Computed values

orthorhombic Rb2KOCl [#63], neutral Rb-site vacancy (VRb), 30-atom supercell, referenced to the pure elements by DFT-HSE06 (remark: doubtful: it includes the strain energy of another functional's geometry) → formation energy E_f 2.19 eV
monoclinic Mg2Cd2HgSeTe4 [#5] by DFT-r2SCAN → average distance from Cd to its 4 nearest neighbors 2.799 Å, average distance from Mg to its 4 nearest neighbors 2.741 Å
CsZnAs [P-6m2] by DFT-HSE06 → calculated bandgap energy 0.99 eV
orthorhombic CdHg4Zn3Te8 [#35], neutral native Hg interstitial (Hg_{i}), 32-atom supercell, referenced to the pure elements by MACE-MPA-0 (machine-learned potential) → formation energy E_f 1.57 eV
(110)-oriented tetragonal Mg4La5Al surface [#123], d_slab = 8.2 Å by DFT-PBEsol → E_surf 0.88 J/m^2
hexagonal diplatinum silicide, Cr-on-Si substitution (CrSi) (site 1 of 2), 16.7% Cr doping by PBEsol+SOC → density of electronic states g(E) within roughly 0.4 eV on either side of the Fermi level 0.467 states/eV per atom, total spin magnetic moment of the cell 2 μB, max. atomic spin moment ms 2.068 μB, largest single-atom μ_orb (magnitude) 0.168 μB
Ag4Hg2SiGeS8 [Pm] by MACE-MPA-0 (machine-learned potential) → polycrystalline shear wave velocity 1.655 km s⁻¹, Debye temperature derived from elastic moduli 193.8 K
rhombohedral In3Se2 [#166] by TM → density of electronic states g(E) within roughly 0.2 eV on either side of the Fermi level 0.251 states/eV per atom